Calculated properties

crystal  symmetry  theory  computed lowest direct band-gap energy E_dir [eV]
CdSrS2O8  P-3m1, trigonal  RS-DDH  8.246